Within DFT (PBEsol), TiReSSe3 (P3m1) (remark: doubtful: it includes the strain energy of another functional's geometry) is found to have a formation energy from the elements of -0.6 eV per atom. Zr2Ti2PbSb (#107) was studied in DFT (PBEsol), where its formation energy from the elements equals -0.5 eV per atom. Ti6HfNb2In3 (Cmmm) was studied in MACE-MPA-0 (machine-learned potential), where its formation energy from the elements equals -0.1 eV per atom. Within r2SCAN+rVV10, GaSbTe3 (#11) (remark: doubtful: it includes the strain energy of another functional's geometry) is found to have a formation energy from the elements of -0.2 eV per atom.